[r2SCAN] MnNi9Ga2 (P4/mmm): net moment = 0.61 μB/atom